- Au₃Yb₅ (space group I4/mcm, no. 140): DFT-r2SCAN interband ε2 (3 eV) 5.6, interband ε2 (5 eV) 3.3
- VYB₄ (space group Pbam, no. 55): DFT-r2SCAN interband ε2 (0.5 eV) 37, interband ε2 (0.75 eV) 29, interband ε2 (1 eV) 27, interband ε2 (1.25 eV) 24, interband ε2 (1.5 eV) 19, interband ε2 (2 eV) 17